DFT results

Formula & Symmetry & Theory & Result & experiment \\
\hline
GdZr₂B₆ & #191 & r²SCAN & mass per unit volume 6.82 g cm⁻³; cohesive energy 6.73 eV per atom; D(E_F) 0.16 per eV per atom & - \\
Na3LiLaBr5 & R3m & HSEsol & mass per unit volume 4.11 g cm⁻³ & - \\
Cs₂MoO₃(SeO₃) & #62 & r2SCAN+U & mass per unit volume 4.38 g cm⁻³; energy above the convex hull of competing phases 42 meV atom⁻¹ & - \\
CaV2O6 & C2/m & r2SCAN+rVV10 & mass per unit volume 3.64 g cm⁻³; energy above the convex hull of competing phases -14 meV atom⁻¹; cohesive energy 6.09 eV per atom & - \\
KFe₂As₂ & #139 & r²SCAN & mass per unit volume 4.61 g cm⁻³; cohesive energy 3.55 eV per atom; D(E_F) 0.39 per eV per atom & - \\
NaFePdF₆ & #149 & r2SCAN+U & mass per unit volume 4.09 g cm⁻³; energy above the convex hull of competing phases 31 meV atom⁻¹ & - \\
Ba5LaNi2O10 & Fmm2 & r2SCAN+U & mass per unit volume 6.17 g cm⁻³; energy above the convex hull of competing phases 51 meV atom⁻¹; D(E_F) 0.43 per eV per atom & - \\
K₂HgPdF₆ & #225 & r²SCAN & mass per unit volume 4.88 g cm⁻³; energy above the convex hull of competing phases 52 meV atom⁻¹; cohesive energy 3.26 eV per atom & - \\
HgS & #15 & r2SCAN+rVV10 & mass per unit volume 7.94 g cm⁻³; energy above the convex hull of competing phases 28 meV atom⁻¹; cohesive energy 2.12 eV per atom & HgS (phase not stated): density = 8.1 g/cm³ (given as specific gravity), cohesive energy = 398.3 kJ/mol (enthalpy of atomisation at 298 K) \\
BeSiP₂ & #122 & r²SCAN & mass per unit volume 2.46 g cm⁻³; energy above the convex hull of competing phases -153 meV atom⁻¹; cohesive energy 4.26 eV per atom & - \\
Mn₅PdSn₂ & #123 & r²SCAN & mass per unit volume 7.67 g cm⁻³; energy above the convex hull of competing phases -1 meV atom⁻¹; cohesive energy 3.53 eV per atom; D(E_F) 0.38 per eV per atom & - \\
IrTa₃S₆ & #182 & r²SCAN & mass per unit volume 8.97 g cm⁻³; energy above the convex hull of competing phases 53 meV atom⁻¹; cohesive energy 5.94 eV per atom; D(E_F) 0.24 per eV per atom & - \\
KBi₃O₄F₂ & #8 & r²SCAN & mass per unit volume 7.26 g cm⁻³; energy above the convex hull of competing phases 63 meV atom⁻¹; cohesive energy 3.83 eV per atom & - \\
LaBi₃Fe₄O₁₂ & #146 & r2SCAN+U & mass per unit volume 7.91 g cm⁻³; energy above the convex hull of competing phases 17 meV atom⁻¹ & - \\
Y₃Sb & #194 & PBE & mass per unit volume 5.75 g cm⁻³; energy above the convex hull of competing phases 185 meV atom⁻¹; cohesive energy 4.28 eV per atom; D(E_F) 1.03 per eV per atom & - \\
CoOsBe4 & Imm2 & r²SCAN & mass per unit volume 8.65 g cm⁻³; energy above the convex hull of competing phases 44 meV atom⁻¹; cohesive energy 4.91 eV per atom; D(E_F) 0.24 per eV per atom & - \\